Computed values

Crystal; System; Theory; Remark; A_iso(⁴⁷Ti) [MHz]; Axial component of the ⁴⁷Ti hyperfine tensor, (A∥ − a_iso)/2 [MHz]; ⁴⁷Ti quadrupolar coupling constant [MHz]; Voronoi spin population of the atom [electrons]
antiferrodistortive STO; sodium–sodium complex (Na_Sr–Na_Sr), charge -1, spin 1/2, about C1 symmetry, nucleus: Ti with 6 O at 1.84 to 2.09 Å, 2.07 Å from the atom with the most spin, mean of 2 alike; DD-PBE0 on HSE06 geometries; "this charge is never the stable one; some of the distortion may be the host's own"; 2.91; -0.19; -10.2; -0.026